Calculated properties

r²SCAN+rVV10 gives Cl7 O3 Re2 (space group #14) an average net Bader charge per Re atom of 2.49 e, an average net Bader charge per O atom of -0.71 e and an average net Bader charge per Cl atom of -0.41 e.
DFT-r2SCAN gives Mg1 Pd1 Ti1 Zn1 (space group #216) an average net Bader charge per Mg atom of 1.58 e, an average net Bader charge per Ti atom of 1.31 e, an average net Bader charge per Pd atom of -1.96 e and an average net Bader charge per Zn atom of -0.92 e.
DFT-r2SCAN predicts that Ag4 Ca2 Ga5 (space group #71) has an average net Bader charge per Ca atom of 1.40 e, an average net Bader charge per Ag atom of -0.51 e and an average net Bader charge per Ga atom of -0.15 e.
r²SCAN+rVV10 gives La6 P3 S2 Se1 (space group #12) an average net Bader charge per La atom of 1.65 e, an average net Bader charge per P atom of -1.83 e, an average net Bader charge per Se atom of -1.42 e and an average net Bader charge per S atom of -1.48 e.
DFT-r2SCAN predicts that Au2 Ir1 Mg5 (space group #55) has an average net Bader charge per Mg atom of 1.56 e, an average net Bader charge per Ir atom of -3.28 e and an average net Bader charge per Au atom of -2.26 e.
DFT-r2SCAN gives Cr5Rh6As (space group Immm) an average net Bader charge per Cr atom of 0.85 e, an average net Bader charge per Rh atom of -0.71 e and an average net Bader charge per As atom of 0.01 e.
DFT-r2SCAN predicts that PuOs2 (space group Fd-3m) has an average net Bader charge per Pu atom of 1.32 e and an average net Bader charge per Os atom of -0.66 e.
DFT-r2SCAN predicts that La4 Ni1 Pt3 (space group #25) has an average net Bader charge per La atom of 1.42 e, an average net Bader charge per Ni atom of -1.04 e and an average net Bader charge per Pt atom of -1.55 e.
DFT-r2SCAN predicts that B4 Mo5 V1 (space group #83) has an average net Bader charge per V atom of 0.94 e, an average net Bader charge per Mo atom of 0.59 e and an average net Bader charge per B atom of -0.97 e.
DFT-r2SCAN gives B24 Ba3 Ca1 (space group #123) an average net Bader charge per Ba atom of 1.43 e, an average net Bader charge per Ca atom of 1.59 e and an average net Bader charge per B atom of -0.25 e.
r²SCAN+U gives Bi4 Cu3 O12 Sr1 (space group #204) an average net Bader charge per Sr atom of 1.63 e, an average net Bader charge per Bi atom of 2.23 e, an average net Bader charge per Cu atom of 1.16 e and an average net Bader charge per O atom of -1.17 e.
r²SCAN+rVV10 predicts that C₁₄H₄N₂O₈Zn₂ (space group #136) has an average net Bader charge per Zn atom of 1.38 e, an average net Bader charge per C atom of 0.67 e, an average net Bader charge per O atom of -1.24 e, an average net Bader charge per N atom of -1.35 e and an average net Bader charge per H atom of 0.10 e.
DFT-r2SCAN predicts that Al2 Cu1 Ir2 Ni1 Ti2 (space group #115) has an average net Bader charge per Ti atom of 1.51 e, an average net Bader charge per Ni atom of -0.61 e, an average net Bader charge per Ir atom of -2.85 e, an average net Bader charge per Cu atom of -0.53 e and an average net Bader charge per Al atom of 1.92 e.
DFT-r2SCAN predicts that Sc8 Se1 (space group #189) has an average net Bader charge per Se atom of -1.67 e.
r²SCAN+U predicts that Al1 Co5 O8 (space group #166) has an average net Bader charge per Co atom of 1.46 e, an average net Bader charge per Al atom of 2.58 e and an average net Bader charge per O atom of -1.23 e.
r²SCAN+rVV10 gives I2 Te2 Zr1 (space group #12) an average net Bader charge per Zr atom of 1.81 e, an average net Bader charge per Te atom of -0.36 e and an average net Bader charge per I atom of -0.55 e.
r²SCAN+rVV10 predicts that Co1 Mn1 Ni1 S3 (space group #11) has an average net Bader charge per Ni atom of 0.43 e, an average net Bader charge per Co atom of 0.65 e, an average net Bader charge per Mn atom of 1.14 e and an average net Bader charge per S atom of -0.74 e.
DFT-r2SCAN gives Co3 Hf2 Mo1 (space group #194) an average net Bader charge per Hf atom of 1.40 e, an average net Bader charge per Mo atom of -0.47 e and an average net Bader charge per Co atom of -0.77 e.
DFT-r2SCAN predicts that O9 P3 Pd1 (space group #2) has an average net Bader charge per Pd atom of 1.50 e, an average net Bader charge per P atom of 3.87 e and an average net Bader charge per O atom of -1.46 e.
DFT-r2SCAN gives Au3 Ca4 Ge1 (space group #25) an average net Bader charge per Ca atom of 1.39 e, an average net Bader charge per Au atom of -1.40 e and an average net Bader charge per Ge atom of -1.38 e.
DFT-r2SCAN predicts that Ca1 Ga3 Ni1 (space group #63) has an average net Bader charge per Ca atom of 1.38 e, an average net Bader charge per Ni atom of -0.62 e and an average net Bader charge per Ga atom of -0.25 e.
DFT-r2SCAN predicts that F6 Li1 Ra1 Rh1 (space group #149) has an average net Bader charge per Li atom of 0.92 e, an average net Bader charge per Ra atom of 1.80 e, an average net Bader charge per Rh atom of 1.66 e and an average net Bader charge per F atom of -0.73 e.
DFT-r2SCAN gives La6 Mg1 Zn5 (space group #71) an average net Bader charge per La atom of 1.03 e, an average net Bader charge per Mg atom of -0.04 e and an average net Bader charge per Zn atom of -1.23 e.
DFT-r2SCAN gives Sc6PdIn2 (space group P-62m) an average net Bader charge per Sc atom of 1.29 e, an average net Bader charge per Pd atom of -3.13 e and an average net Bader charge per In atom of -2.30 e.
DFT-r2SCAN predicts that Co1 Ni2 Sc4 (space group #166) has an average net Bader charge per Sc atom of 1.40 e, an average net Bader charge per Co atom of -1.43 e and an average net Bader charge per Ni atom of -2.08 e.
DFT-r2SCAN predicts that Ce1 Ga1 Se2 (space group #11) has an average net Bader charge per Ce atom of 1.75 e, an average net Bader charge per Ga atom of 0.45 e and an average net Bader charge per Se atom of -1.10 e.
DFT-r2SCAN predicts that Cr2 N1 (space group #162) has an average net Bader charge per Cr atom of 0.83 e and an average net Bader charge per N atom of -1.65 e.
DFT-r2SCAN predicts that H4 Ti2 Zr1 (space group #227) has an average net Bader charge per Zr atom of 1.27 e, an average net Bader charge per Ti atom of 1.19 e and an average net Bader charge per H atom of -0.91 e.
DFT-r2SCAN gives VFeB3 (space group Cmcm) an average net Bader charge per V atom of 1.32 e, an average net Bader charge per Fe atom of 0.47 e and an average net Bader charge per B atom of -0.60 e.
r²SCAN+U predicts that Fe2 Ge1 O9 Sr3 (space group #164) has an average net Bader charge per Sr atom of 1.63 e, an average net Bader charge per Fe atom of 1.97 e, an average net Bader charge per Ge atom of 2.54 e and an average net Bader charge per O atom of -1.26 e.
DFT-r2SCAN predicts that Co1 Ni2 Pd1 Sc4 (space group #166) has an average net Bader charge per Sc atom of 1.50 e, an average net Bader charge per Co atom of -1.42 e, an average net Bader charge per Ni atom of -1.43 e and an average net Bader charge per Pd atom of -1.73 e.
DFT-r2SCAN predicts that Cu3GaSe4 (space group I-42m) has an average net Bader charge per Cu atom of 0.48 e, an average net Bader charge per Ga atom of 1.04 e and an average net Bader charge per Se atom of -0.62 e.